Calculations on orthorhombic Ir2NiSc3 (Cmmm, no. 65) with DFT-r2SCAN yield an incompressibility of 155 GPa.